Simulation summary

| crystal | space group | case | theory | bulk elastic modulus [GPa] | measured |
|---|---|---|---|---|---|
| tetragonal Ge1 O8 Si1 Zn4 | #82 | - | rigid-ion Morse (force field) | 137 | - |
| CsCl-type AuMg | - | - | SevenNet-l3i5 (machine-learned potential) | 85 | - |
| tetragonal Cl1 Mg1 N3 Zr2 | #123 | - | AM05 | 164 | - |
| trigonal magnesium cadmium cobalt oxide Mg₄CdCoO₆ | #164 | - | PET-OMat-S (machine-learned potential) | 143 | - |
| trigonal C2 Nb1 Si1 | #156 | - | PET-OMAD-S (machine-learned potential) | 196 | - |
| cubic Li-Ag-In compound Li₂AgIn | #225 | - | rVV10 | 38 | - |
| orthorhombic barium iron telluride BaFe₂Te₃ | #63 | - | PET-OMat-S (machine-learned potential) | 27 | - |
| tetragonal Hg3 Se1 Te2 | #119 | - | GGA-PBEsol | 45 | - |
| hexagonal tantalum niobium nitride TaNbN₂ | #189 | - | SevenNet-0 (machine-learned potential) | 327 | - |
| monoclinic cesium zinc tin sulfide Cs₆ZnSnS₆ | #8 | - | PET-MAD-S 1.6 (machine-learned potential) | 17 | - |
| hexagonal mercury zinc selenide HgZnSe₂ | #186 | - | r2SCAN+D3(BJ) | 58 | - |
| ScInSi2O7 | C2 | - | GGA-PBE | 153 | - |
| trigonal Cd2 Se1 Te1 | #156 | - | SevenNet-0 (machine-learned potential) | 36 | - |
| TaSiC2 | P63mc | - | GGA-PBE | 197 | - |
| monoclinic Li-Al-Bi compound Li₃Al₂Bi₂ | #12 | - | PET-MAD-S 1.6 (machine-learned potential) | 27 | - |
| tetragonal gallium aluminum antimonide Ga₂AlSb₃ | #119 | - | GGA-PBE | 47 | - |
| tetragonal barium hafnium antimonide BaHfSb₂ | #139 | - | PET-OMat-S (machine-learned potential) | 40 | - |
| SnCuPF | P4/mmm | - | r²SCAN | 79 | - |
| Be2TeS | P-4m2 | - | PET-OMAD-S+D3(BJ) (machine-learned potential) | 81 | - |
| galena (PbS) | #225 | starting from the Pmmn structure | PET-MAD-S 1.6 (machine-learned potential) | 56 | bulk modulus 62 GPa (298 K, adiabatic) |
| rhombohedral indium gallium aluminum sulfide InGa₂AlS₆ | #146 | - | MACE-MPA-0 (machine-learned potential) | 82 | - |
| trigonal In2 S1 Se1 | #164 | - | PBE+D3(BJ) | 28 | - |
| B20 OsSi | - | - | r²SCAN | 225 | - |
| tetragonal Ti-Co-Al compound TiCo₂Al | #123 | - | GGA-PBEsol | 192 | - |